| Compound | Space group | System | Method | Remark | Quadrupole coupling eQVzz/h of ⁶⁹Ga [MHz] | Net spin on the atom (in its Voronoi cell) [electrons] |
|---|---|---|---|---|---|---|
| wurtzite GaN | P63mc | Mn on Ga's site next to a vacancy of N, charge -1, spin 2, about C1 symmetry, nucleus: Ga with 4 N at 1.92 to 1.96 Å, 5.36 Å from the atom with the most spin | PBEsol on HSE06 geometries | may be spin-contaminated | -5.66 | -0.004 |